DFT results

crystal, method, remark, work of separation per unit area [J m-2]
TiAl(101) (P4/mmm)/ZrO₂(210) (Pca2₁), r²SCAN+rVV10, this method failed a lab check: work of separation, 1.84